Compound, Symmetry, Functional, Bulk modulus K [GPa]
Zn2Rh3V, "P4/mmm, no. 123", DFT (r2SCAN), 210
CaLaNi2Al4, Amm2, DFT (r2SCAN), 73
AgGdGe, "P-62m, no. 189", DFT (r2SCAN), 88
SnRuNiMg, "F-43m, no. 216", DFT (r2SCAN), 153
Sn2AuCuSe4, "Fmm2, no. 42", r2SCAN+rVV10, 36
Ir2TiHfY, "I-4m2, no. 119", DFT (r2SCAN), 151
barium iron tantalate, "Fm-3m, no. 225", r2SCAN+U, 168
Rh6WNb, "P-6m2, no. 187", DFT (r2SCAN), 294